Simulation summary

low-cristobalite SiO2 (101) facet carrying trimethylsilyloxy groups at 2.4/nm² and OH at 2.4/nm², C atom (in C5H2F6O2; bonded to H and 2 C) of reacted hexafluoroacetylacetone (enol) (turned into C6H5F6O2 (with CH3 from the slab, on Si)), coverage 0.61 per nm² | r2SCAN+rVV10 (remark: one of several forms of this termination; other products may be lower) | carbon–hydrogen bond length 1.08 Å | smallest bond length d(C–C) 1.34 Å | longest C-C bond distance 1.51 Å | z − z(top heavy atom of the adsorbate-free surface) 0.8 Å